formula; symmetry; experiment; theory; longitudinal sound speed of a polycrystal [km/s]; shear sound speed of a polycrystal [km/s]; Debye temperature from the elastic constants [K]
YBiCu₂S₄; P3m1; -; r2SCAN, from the elastic constants; 4.68; 2.44; 291
beryllium difluoride (BeF₂); P1; BeF2 (amorphous): Debye temperature 390 K (low-temperature limit); r2SCAN+rVV10, from the elastic constants; 4.20; 2.87; 366
NaLuSi; F4̄3m; -; r2SCAN, from the elastic constants; 4.27; 2.49; 279
MgBe₂V₂O₈; P3̄; -; r2SCAN, from the elastic constants; 7.85; 4.28; 633
LaIrS3; Cmcm; -; r2SCAN, from the elastic constants; 5.13; 2.78; 340
CuRhO2; P63/mmc; -; r2SCAN, from the elastic constants; 5.94; 2.62; 381
PtGeS; Pca21; -; r2SCAN, from the elastic constants; 5.20; 2.98; 381
NaAuSe; Pnma; -; r2SCAN+rVV10, from the elastic constants; 2.18; 1.08; 122
Pa₃Co₃Sb₄; I4̄3d; -; r2SCAN, from the elastic constants; 4.57; 2.52; 306
PdPt₂S₆; P3m1; -; r2SCAN+rVV10, from the elastic constants; 3.63; 2.10; 232
NaTaN₂; R3̄m; -; r2SCAN, from the elastic constants; 5.98; 3.63; 500
thorium orthosilicate (ThSiO₄); I4₁/amd; -; r2SCAN, from the elastic constants; 6.22; 3.01; 409
SrTh2N2F4; I4/mmm; -; r2SCAN+rVV10, from the elastic constants; 5.00; 2.70; 353
CsLaO₂; P6₃/mmc; -; r2SCAN, from the elastic constants; 4.32; 2.27; 265
RuRh₃As₁₂; R3̄; -; r2SCAN, from the elastic constants; 5.69; 3.26; 403
BaPt4Ge12; Im-3; Debye temperature 247 K (filled skutterudite, calorimetric, specific heat); PBE, from the elastic constants; 3.62; 1.27; 150
YbTiN₂; R3̄m; -; r2SCAN, from the elastic constants; 6.88; 4.20; 615
AlHfF₇; P2₁; -; r2SCAN, from the elastic constants; 5.89; 3.65; 517
NiAsP₇; C2/m; -; r2SCAN+rVV10, from the elastic constants; 5.76; 3.54; 434
Sr₃Mg₃CuHg₂; P6̄2m; -; r2SCAN, from the elastic constants; 3.00; 1.36; 146
scheelite-type CaZnF₄; -; -; r2SCAN, from the elastic constants; 5.05; 2.11; 295
Ba2PbBi2; Immm; -; PBEsol, from the elastic constants; 2.72; 1.50; 147